compound & space group & functional & result \\
\hline
intermetallic AgZn$_{14}$Al & Amm2, #38 & r2SCAN & unscreened free-electron (Drude) plasma energy 8.01 eV; minimum unscreened plasma energy over polarizations 7.18 eV; first (lowest) plasmon energy 12.14 eV; quasi-static Q$_{LSPR}$ (−ε$_{1}$/ε$_{2}$) at 633 nm 0.65; solar absorptance of an opaque sample 21 %; visible light transmittance of a 10 nm film 7 % \\
ThAuSi & P-6m2 & r2SCAN & bandwidth of hyperbolic dispersion 0.00 eV; average interband contribution to Im(ε) in the 800–2500 nm range 19 \\
Sr2NbMoO6 & P21/c & r2SCAN+U & largest sphere-integrated spin magnetisation 1.64 μ_B; splitting between spin-up and spin-down bands averaged over the top 1 eV of filled states 0.009 eV; average spin splitting within 1 eV above the conduction band minimum 0.013 eV; relative energy of the lowest-lying non-altermagnetic spin structure (lowest altermagnet taken as zero) 0.6 meV per magnetic atom \\
AlW4S8 & F-43m & r2SCAN & density of states at the Fermi level 0.61 per eV per atom \\
Pa$_{2}$N$_{2}$Po & I4/mmm, #139 & r2SCAN & local magnetic moment on Pa 0.63 μ_B; local magnetic moment on N -0.04 μ_B; local magnetic moment on Po -0.04 μ_B \\
intermetallic TiZnBi & I4/mmm, #139 & r2SCAN & elastic tensor component C$_{11}$ 114 GPa; elastic tensor component C$_{12}$ 53.0 GPa; elastic tensor component C$_{13}$ 46.0 GPa; elastic tensor component C$_{33}$ 123 GPa; elastic tensor component C$_{44}$ 45.5 GPa; elastic tensor component C$_{66}$ 53.8 GPa \\
Rh4AuZn5 & P4/mmm & r2SCAN & unscreened plasma frequency 5.67 eV; Fermi velocity v$_{F}$ (rms) 7.07 ×10⁵ m/s; ρ$_{0λ}$ product 11.2 ×10⁻¹⁶ Ω m²; min. plasma freq. 4.57 eV; max. plasma freq. 6.15 eV; ρλ along the most favorable axis 9.22 ×10⁻¹⁶ Ω m² \\
intermetallic Mg$_{2}$Pd$_{3}$In$_{3}$ & P6$_{3}$/mcm, #193 & r2SCAN & average Mg Bader charge 1.57 e; average Pd Bader charge -1.38 e; average In Bader charge 0.34 e \\
intermetallic Ba$_{4}$Ag$_{2}$Zn & I4/mmm, #139 & r2SCAN & product of resistivity and electron mean free path along the least favourable axis 16.9 ×10⁻¹⁶ Ω m² \\
Ra$_{2}$FeWO$_{6}$ (radium iron tungsten oxide) & I4/mmm, #139 & r2SCAN+U & distance between the nearest tungsten and oxygen atoms 1.93 Å; distance between the nearest iron and oxygen atoms 2.07 Å; distance between the nearest radium and oxygen atoms 2.92 Å \\
Co7(HPO4)4(PO4)2 & P-1 & r2SCAN+U & calculated direct band gap 3.36 eV \\
ZnIn14Ga & Cmmm & r2SCAN & density of states at the Fermi level 0.44 per eV per atom \\